crystal  space group  case  theory  result
HfGe₂O₆  C2/c, No. 15  -  HSE06  calculated least direct gap 5.93 eV; calculated band gap with spin-orbit coupling 5.90 eV
W₄In₂ScN₆  R3̄m, No. 166  -  r2SCAN+rVV10  density 11.64 g/cm³; cohesive energy 6.18 eV/atom; states at Fermi level 0.341 per eV per atom
ZrSi  I4₁/amd, No. 141  -  r2SCAN  bulk modulus 149 GPa
IrNi₂(101) slab  Immm, No. 71  slab: large  r2SCAN  adsorption energy of H2O by r2SCAN -0.44 eV; adsorption energy of NH3 by r2SCAN -0.99 eV; adsorption energy of H2O less that of NH3 by r2SCAN 0.55 eV